Simulation summary

[RPBE//rev-vdW-DF2] elementary step C₂H₄* → 2CH₂* on the Ru(101̄5) surface: activation energy from the adsorbed reactant = 1.09 eV, E_a,app (from the gas-phase reactant) = -0.01 eV
[optB88-vdW//rev-vdW-DF2] surface reaction HCOOH(ads) → CHOH(ads) + O(ads) on Cp-covered Mo(110) (2.3 Cp nm⁻²), 1.75 nm² cell (remark: the same calculation in rev-vdW-DF2 missed its lab check on clean surfaces' barriers; the barrier may be too high, as the path starts above the reactants' lowest state): activation energy from the adsorbed reactant = 0.40 eV, reverse barrier referenced to the products adsorbed separately = 1.70 eV